crystal & system & method & remark & base-10 logarithm of the per-site net rate in s⁻¹ at 150 °C, assuming no competing reactions & base-10 logarithm of the per-site net rate in s⁻¹ at 250 °C, assuming no competing reactions & base-10 logarithm of the per-site net rate in s⁻¹ at 350 °C, assuming no competing reactions & base-10 logarithm of the per-site net rate in s⁻¹ at 450 °C, assuming no competing reactions \\
\hline
amorphous Al₂O₃ with 7.2 OH/nm² & reaction C4H11O3Si* + H2 → Si(nBu)(OH)3 + H* at a full inhibitor layer of butyltrihydroxysilane (bound by Si(nBu)(OH)3 + OH* → SiC4H11O3* + H2O; 3.6 per nm²), 1.11 nm² cell, gas at 10 Pa & transition-state theory on rev-vdW-DF2//r2SCAN+rVV10 & r2SCAN+rVV10 missed its lab check on layers' densities and losses; one patch of a glass that a learned potential made; the slab has a lower form & -24.7 & -19.6 & -16.2 & -13.7 \\